Computed values

crystal	space group	system	functional	remark	result
Ba<sub>3</sub>GeO	I4/mcm	-	r2SCAN	-	volume 30.9 Å³ per atom
CoV<sub>3</sub>Ta<sub>2</sub>	R-3m	Nb substituting for vanadium (Nb<sub>V</sub>), site fraction 1/12	LDA	doubtful: it includes the strain energy of another functional's geometry	substitution energy 0.73 eV